r2SCAN gives a substitutional rhodium impurity at the zinc site (Rh_{Zn}) (site 2 of 2) in 4H-ZnS (1 in every 16 substituted) a cell length a of 3.813 Å, a cell length c of 12.49 Å, an average distance from the impurity site to the 4 nearest atoms of 2.379 Å and a ΔV_atom/V_atom of 0.417 %.

HSE06 gives the (110) surface of YNpSb2 (space group P4/mmm) (6.1 Å film) a theoretical energy gap of 0.00 eV.

HISS predicts that Al2 Ga1 Ni4 Y1(112̄0) surface (space group R3̄m, no. 166) (thickness t = 10.0 Å) (remark: doubtful: it includes the strain energy of another functional's geometry) has a surface energy per unit area of 1.72 J m-2.

HSE06 gives Ag2 Al1 Cu9 Ni3 (space group Cm, no. 8) a total magnetic moment per atom of 0.14 μB per atom.

HSE06 gives V substituting for Sc (4-fold site) in Sc5Co2Te (space group Fmmm) (1 in 20) a density of states within about 0.4 eV of the Fermi energy of 0.528 states/eV per atom.

LDA gives a substitutional gallium impurity at the lead site (Ga_{Pb}) in Pb1 Se2 Zn1 (space group P6₃mc, no. 186) (1 in every 8 substituted) a theoretical HOMO-LUMO energy gap ΔEHL of 0.000 eV.

r2SCAN gives a neutral In-on-P antisite (site 5 of 5) in In2Al3P5 (space group Cm) (30-atom cell) a total spin moment per cell of 1.998 Bohr magnetons and a largest single-site spin moment (m_max) of 0.355 Bohr magnetons.

LDA gives a neutral N-on-C antisite in MnC2N2S2 (space group P-1) (28-atom cell, from the pure elements) (remark: doubtful: it includes the strain energy of another functional's geometry) an E_form of -0.79 eV.

r2SCAN+D3(BJ) predicts that a neutral potassium monovacancy (V_{K}) in K1 La2 O6 Ta1 (space group C2/m, no. 12) (40-atom host supercell, chemical potentials taken from the elemental phases) (remark: doubtful: it includes the strain energy of another functional's geometry) has an E_form of 4.55 eV.

r2SCAN gives a substitutional tin impurity at the arsenic site (Sn_{As}) (6-fold site) in As2 La2 Pt1 (space group P6₃/mmc, no. 194) (1 in every 12 substituted) a density of states within about 0.4 eV of the Fermi energy of 0.290 states/eV per atom.

rev-vdW-DF2 predicts that a substitutional gold impurity at the platinum site (Au_{Pt}) (next to 8 Ag and 4 Pt) in Ag6 Pt5 (space group Cm, no. 8) (1 in every 15 substituted) has a density of states within about 0.4 eV of the Fermi energy of 0.536 states/eV per atom.

PBEsol gives Ag substituting for Fe (site 1 of 3) in MnFe6Co7 (space group P2/m) (8.33% Ag) a density of states within about 0.4 eV of the Fermi energy of 1.037 states/eV per atom, a spin polarisation near the Fermi level of -38.40 %, a total spin moment per cell of 57.15 Bohr magnetons and a largest single-site spin moment (m_max) of 2.617 Bohr magnetons.

r2SCAN predicts that Ga1 Mn1 Pd2(100) surface (space group I4/mmm, no. 139) (thickness t = 7.9 Å) has a surface energy per unit area of 1.47 J m-2.

r2SCAN gives the (110) surface of Ti2W (space group I4/mmm) (13.5 Å film) a mean nearest-neighbor separation of 2.627 Å, a separation of the film's two opposite outermost atomic planes of 11.19 Å and a minimum nearest-neighbour distance of 2.560 Å.

r2SCAN+D3(BJ)-ATM gives the (101) surface of Cs2TeCl4I2 (space group I4/mmm) (6.3 Å film) an electron affinity of 3.54 eV.

PBEsol+D3 predicts that Al substituting for Ga (site 1 of 2) in InGaSe2 (space group R3m) (1 in 8) (remark: doubtful: it includes the strain energy of another functional's geometry) has a substitutional energy of -0.21 eV.

DSH gives a substitutional arsenic impurity at the tellurium site (As_{Te}) in Se3 Te1 W2 (space group P2/m, no. 10) (1 in every 4 substituted) (remark: doubtful) a theoretical widest gap in the density of states around EF of 0.842 eV, a total spin moment per cell of 0.250 Bohr magnetons and a largest single-site spin moment (m_max) of 0.055 Bohr magnetons.

r2SCAN-L predicts that a substitutional yttrium impurity at the lanthanum site (Y_{La}) (9-fold site) in Ge3 La2 Pt2 (space group P2₁/m, no. 11) (1 in every 8 substituted) has a density of states within about 0.4 eV of the Fermi energy of 0.419 states/eV per atom.

PET-OMat-S (machine-learned potential) predicts that the (010) surface of TiRuSi (space group Pnma) (5.9 Å film) has a surface energy per unit area of 2.37 J m-2.

BEEF-vdW predicts that a substitutional platinum impurity at the rhodium site (Pt_{Rh}) (site 1 of 2) in Mo1 Rh2 (space group Pnma, no. 62) (1 in every 16 substituted) has a density of states within about 0.4 eV of the Fermi energy of 0.737 states/eV per atom.

HSE06 gives a substitutional arsenic impurity at the nitrogen site (As_{N}) (site 2 of 3) in α-P₃N₅ (space group C2/c, no. 15) (1 in every 20 substituted) a theoretical widest gap in the density of states around EF of 3.360 eV and a theoretical HOMO-LUMO energy gap ΔEHL of 3.360 eV. As measured, P3N5 (amorphous) has an optical gap of 5.1 eV (film, approximate value).

SCAN predicts that a substitutional beryllium impurity at the aluminum site (Be_{Al}) in MoSi2-type Cr₂Al (with 20% beryllium) has a density of states within about 0.4 eV of the Fermi energy of 0.682 states/eV per atom.

r2SCAN gives Au1 Co2 Ni5 (space group I4/mmm, no. 139) a density of states within about 0.4 eV of the Fermi energy of 1.031 states/eV per atom, a spin polarisation near the Fermi level of -70.58 % and a largest single-site spin moment (m_max) of 2.047 Bohr magnetons.

PBEsol predicts that a substitutional cadmium impurity at the copper site (Cd_{Cu}) in chalcopyrite CuGaSe₂ (1 in every 10 substituted) has a theoretical HOMO-LUMO energy gap ΔEHL of 0.000 eV.

r2SCAN gives a substitutional silver impurity at the ruthenium site (Ag_{Ru}) in Ru1 Ta6 V1 (space group I4/mmm, no. 139) (1 in every 4 substituted) a substitutional energy of 2.61 eV.

r2SCAN predicts that PdFePt5 (space group Cm) (remark: doubtful: it includes the strain energy of another functional's geometry) has a ΔEf of -0.14 eV per atom.

r2SCAN gives La2 Ni1 O6 Pt1(010) surface (space group P2₁/c, no. 14) (thickness t = 8.5 Å) a work function of 5.25 eV.

PBEsol gives N5 Sc6(110) surface (space group C2/m, no. 12) (thickness t = 13.6 Å) a surface energy per unit area of 2.19 J m-2.

PBEsol predicts that Cd2 Mg2 S3 Se1 (space group Cm, no. 8) (remark: doubtful) has a reciprocal of the direction-averaged inverse hole effective mass of 0.524 m_e.

PET-OMat-S+D3(BJ) (machine-learned potential) predicts that Cd1 Rb2 S4 Zn2 (space group C2/m, no. 12) has a polycrystalline shear modulus in the Voigt-Reuss-Hill approximation of 16.93 GPa, an E_VRH of 43.77 GPa, a Poisson's ratio (Hill) of 0.292, a longitudinal sound velocity vl (polycrystalline) of 3.711 km/s, a polycrystalline transverse sound velocity of 2.010 km/s and a θD from elastic constants of 231.9 K.

PBEsol gives Li1 Ni2 Sc4 Zn1 (space group P4/mmm, no. 123) a cell volume per atom of 16.9 A^3/atom.

PET-OMat-S (machine-learned potential) gives Al1 Fe1 Mn1 (space group P4/nmm, no. 129) an elastic stiffness c44 of 141.1 GPa, a Poisson's ratio (Hill) of 0.256, a longitudinal sound velocity vl (polycrystalline) of 6.718 km/s, a polycrystalline transverse sound velocity of 3.848 km/s and a θD from elastic constants of 559.7 K.